DFT results

At the DFT (LDA) level, an atomically thin sheet of lutetium niobium sulfide (LuNbS6) in Pm (number of layers: 2) (remark: doubtful) shows a vacuum work function of 6.04 eV.
At the DFT-PBE level, a sheet of Zr4S4TeSe3 shows a mean nearest-neighbour (NN) spacing of 2.625 Å, a thickness between the outermost atoms of 3.315 Å, a lattice constant a of 7.517 Å, a Se–neighbour distance averaged over the 3 closest atoms of 2.710 Å and a Te–neighbour distance averaged over the 3 closest atoms of 2.929 Å.